Zr₂Ru₁₂Si₇ (P6̄) | DFT (r2SCAN) | unit-cell parameter a: 9.445 angstrom | cell parameter along the c axis: 3.888 angstrom